When trigonal Ba3InHf2O9 (P-3m1) is calculated with DFT (r2SCAN), the Curie temperature (Tc) is 77 K, the mean-field transition temperature TMF is 98 K, the Weiss temperature θW is 98 K and the bandwidth of spin-wave excitations is 620 meV. We ran DFT (r2SCAN) on TlTi2(PO4)3 (R-3c) and found that its mean Bader effective charge QB of Tl is 0.87 e, its mean Bader effective charge QB of Ti is 2.48 e, its mean Bader effective charge QB of P is 3.91 e and its mean Bader effective charge QB of O is -1.46 e. We ran DFT (r2SCAN) on rhombohedral Y3Au4 (R-3) and found that its ε2^inter(0.5 eV) is 128, its ε2^inter(0.75 eV) is 82, its ε2^inter(1 eV) is 44, its ε2^inter(1.25 eV) is 27, its ε2^inter(1.5 eV) is 21 and its ε2^inter(2 eV) is 11. When tetragonal Sc2MnZn (P4/mmm) is calculated with DFT (r2SCAN), the bulk modulus is 71 GPa. We ran r2SCAN+U on trigonal MnInPaO6 (P312) and found that its maximum spin moment within an atomic sphere is 2.66 Bohr magnetons. When monoclinic Sr2Cu2HfS5 (C2/m) is calculated with DFT (r2SCAN), the band gap pressure coefficient is -37.1 meV/GPa, the computed volume deformation potential of the band gap aV is 2.31 eV, the computed derivative of the smallest direct gap with respect to ln V is 1.58 eV and the bulk modulus is 62.2 GPa. When hexagonal Y3NiIn3Ge2 (P-62m) is calculated with DFT (r2SCAN), the average volume per atom is 21.6 Å3/atom. When monoclinic K3PaCl7 (Cm) is calculated with hybrid DFT (HSE06), the computed minimum direct band gap is 3.27 eV.